Computed values

O_S defect in a free-standing 1T-SnS₂ monolayer by dielectric-dependent range-separated hybrid r2SCAN (remark: the defect holds the carrier little better than the perfect sheet does; such values missed their lab check) → transition level (2+/0) above Ev 0.44 eV, transition level (2+/0) below Ec 3.15 eV, charge-state transition energy E(+2/0) on the absolute vacuum scale -7.59 eV
the reaction SiClI2* → SiI2* + Cl* on Si-terminated PtSi(011) (axes b < a < c) by harmonic transition-state theory on rev-vdW-DF2 (remark: this method missed its lab check on barriers; a bond is so stretched that an adsorbate may be little more than its pieces; an earlier saddle may be higher; further bonds break past the saddle) → log10(kf/s⁻¹) at 200 °C 12.1, log10(kf/s⁻¹) at 300 °C 12.2, log10(kf/s⁻¹) at 400 °C 12.2
B in place of one Mo atom 1.2 Å below the Si-terminated hexagonal MoSi2(10-11) surface, B relaxes off the site by RPBE on rescaled rev-vdW-DF2 geometries (remark: the same calculation in rev-vdW-DF2 missed its lab check on pure metals; a host atom moved far off its site; metastable, as the impurity lies lower away from the site; reference state: metastable, as the impurity lies lower away from the site) → segregation energy relative to the equivalent site 4.6 Å below the surface (negative if this site is favored) -1.72 eV
bare W(110), MoCl5 adsorbed on a full inhibitor layer of trichloro(propyl)silane (bound by Si(nPr)Cl3 → SiC3H7* + 3 Cl*; 1.3 per nm²), less one molecule per cell,, 1.48 nm² cell by transition-state theory on rev-vdW-DF2//r2SCAN+rVV10 (remark: not checked against measurements; the inhibitors move aside, over an unknown barrier; with estimated vibrations) → kB T² d ln k_des/dT for molecular desorption at 400 °C 6.08 eV, 250 °C rate constant for desorption as the intact molecule, as log10(k/s⁻¹) -39.9, 400 °C rate constant for desorption as the intact molecule, as log10(k/s⁻¹) -26.8, 550 °C rate constant for desorption as the intact molecule, as log10(k/s⁻¹) -18.6